Calculated properties

At the DFT-r2SCAN level, an additional tin atom in the amorphous Ir45Ta55 matrix (relaxed from the largest voids, mean over sites) (remark: a learned potential made the glass) shows an electrons lost by Sn at the lowest-barrier hop's transition state (Bader analysis) of 0.05 e, an atoms-in-molecules (AIM) volume of Sn at the saddle of the easiest diffusion jump of 18.1 Å3, a magnetic moment of Sn at the easiest hop's saddle of 0 μ_B and a nearest-neighbor distance of Sn at the saddle point of the lowest-barrier hop of 2.56 Å. According to DFT-r2SCAN, (111) cleavage through a layer of substitutional Sn on Cu sites in cubic Cu [Fm-3m] (9.04 Sn per nm² or 1 per 2 primitive cells of the plane, neutral cell, cut between atomic planes 2.06 Å apart, with Sn on the relaxed surface after cleaving) has a partial charge on tin from Bader analysis of 0.16 e, a closest Sn–Sn separation of 2.527 Å and a z(Sn) − z(topmost host atom) of 0.83 Å. At the DFT-r2SCAN level, vacancy-mediated migration of tin in hexagonal N1 V1 [P-6m2] (on V's site, paired with a vacancy of V) (remark: a structure wasn't relaxed in its final electronic state) shows a Bader atomic charge of tin in the transition-state configuration of 1.92 e, a m_Sn at the TS of 0.03 μ_B, a V_rel (saddle point) of 8.8 Å3, a minimum Sn-N distance at the transition state of 2.15 Å and a minimum Sn-V distance at the transition state of 2.69 Å. At the DFT-r2SCAN level, an additional tin atom in the amorphous Ru50Zr50 matrix (relaxed from the largest voids, mean over sites) (remark: a learned potential made the glass) shows an electrons lost by Sn at the lowest-barrier hop's transition state (Bader analysis) of -0.55 e, an atoms-in-molecules (AIM) volume of Sn at the saddle of the easiest diffusion jump of 23.7 Å3, a magnetic moment of Sn at the easiest hop's saddle of 0 μ_B and a nearest-neighbor distance of Sn at the saddle point of the lowest-barrier hop of 2.64 Å. According to DFT-r2SCAN, Sn on Ni's site in amorphous Ni55W45 (mean over sites) (remark: a learned potential made the glass) has an atoms-in-molecules (AIM) charge on Sn of 0.14 e, a Bader atomic volume of Sn of 15.6 Å3, a μ(Sn) of 0 μ_B and a first-neighbour distance of the Sn atom of 2.44 Å. At the r2SCAN on r2SCAN+rVV10 geometries level, a Sn atom (in C4H12N2Sn; bonded to 2 N, and to N of the surface) of reacted Sn(NMe2)4 (split into C4H12N2Sn (on Al and N), C2H6N (on Al and N) and C2H6N (on Al)) on clean AlN(10-10) (coverage 0.59 per nm²) (remark: other products may be lower) shows a Bader atomic charge q(Sn) in the electronic ground state of 1.16 e, a Bader charge of Sn with the core hole (hole charge included) of 1.46 e and an adsorbate's uptake of Bader electrons in response to core ionisation (overstates the charge transfer) of 0.29.